Simulation summary

crystal & space group & system & method & remark & result \\
\hline
orthorhombic PtSi & - & -1.5% (100) biaxial strain & DFT (PBEsol) & - & largest Pt–ligand distance in the first coordination shell 2.915 angstrom; strain perpendicular to the (100) plane 1.538 % \\
MoPt2-type WPt$_2$ & - & at 8 GPa & DFT (r2SCAN) & - & largest Pt–ligand distance in the first coordination shell 2.789 angstrom; volumetric strain -2.375 % \\
Fe$_2$Pd$_4$CuPt & Cmmm & - & DFT (r2SCAN) & - & largest Pt–ligand distance in the first coordination shell 2.759 angstrom \\
TaNbPt$_2$Pd$_8$ & C2/m & uniaxial strain ε = +1.5% along [100] & DFT (r2SCAN) & - & largest Pt–ligand distance in the first coordination shell 2.810 angstrom; avg. transverse strain ε$_T$ -0.559 % \\
TaPt$_2$ & Cmcm & uniaxial strain ε = +0.75% along [100] & DFT (PBEsol) & - & largest Pt–ligand distance in the first coordination shell 3.114 angstrom; avg. transverse strain ε$_T$ -0.221 % \\
PtS$_2$Cl$_6$ & P$\bar{1}$ & at 2 GPa & r²SCAN+D3(BJ) & - & largest Pt–ligand distance in the first coordination shell 2.304 angstrom; volumetric strain -9.496 % \\
Ta$_2$NiIrPt$_2$Zn$_2$ & C222 & +0.8% (001) biaxial strain & DFT (r2SCAN) & - & largest Pt–ligand distance in the first coordination shell 2.834 angstrom; strain perpendicular to the (001) plane -0.693 % \\
Ta6NiPt3 & Amm2 & +1.5% biaxial strain in the (100) plane & DFT (PBEsol) & - & largest Pt–ligand distance in the first coordination shell 3.293 angstrom; strain perpendicular to the (100) plane -1.254 % \\
SrPtO$_3$ & Imma & -1% (100) biaxial strain & hybrid DFT (HSE06) & - & largest Pt–ligand distance in the first coordination shell 2.020 angstrom; strain perpendicular to the (100) plane 0.863 % \\
WCoPt & Imm2 & uniaxial strain ε = +1% along [010] & DFT (r2SCAN) & - & largest Pt–ligand distance in the first coordination shell 2.719 angstrom; avg. transverse strain ε$_T$ -0.395 % \\
TaPt$_5$ & C2/m & -1.5% (001) biaxial strain & DFT (r2SCAN) & - & largest Pt–ligand distance in the first coordination shell 2.901 angstrom; strain perpendicular to the (001) plane 1.880 % \\
Pt$_2$P$_3$N & P2$_1$ & uniaxial strain ε = -3% along [010] & DFT (r2SCAN) & - & largest Pt–ligand distance in the first coordination shell 2.434 angstrom; avg. transverse strain ε$_T$ 0.667 % \\
VCrPt$_4$ & Pmmm & uniaxial strain ε = +3% along [010] & DFT (r2SCAN) & doubtful & largest Pt–ligand distance in the first coordination shell 2.799 angstrom; avg. transverse strain ε$_T$ -1.087 % \\
CoPt$_3$ & C2/m & +3.6% (001) biaxial strain & DFT (r2SCAN) & - & largest Pt–ligand distance in the first coordination shell 2.895 angstrom; strain perpendicular to the (001) plane -3.495 % \\
Rh$_3$PtGa$_2$ & P2/m & +3% (001) biaxial strain & DFT (r2SCAN) & - & largest Pt–ligand distance in the first coordination shell 2.937 angstrom; strain perpendicular to the (001) plane -2.467 % \\
Pt$_3$TeS$_5$ & Cm & uniaxial strain ε = -3% along [010] & r²SCAN+D3(BJ) & - & largest Pt–ligand distance in the first coordination shell 2.641 angstrom; avg. transverse strain ε$_T$ 1.896 % \\